First-principles data

| formula | symmetry | case | method | photon energy at the acceptor emission maximum [eV] | classical carrier capture barrier ΔEb [eV] |
|---|---|---|---|---|---|
| AlRh3V4O16 | C2/m | Si on V's site | the study of a defect (r2SCAN, against HSE06's band edges) | 1.36 | 3.44 |
| Hf2ON2 | #45 | Sc_{Hf} | the study of a defect (r2SCAN, against HSE06's band edges, with one trapped carrier's self-interaction removed) | 2.55 | 3.59 |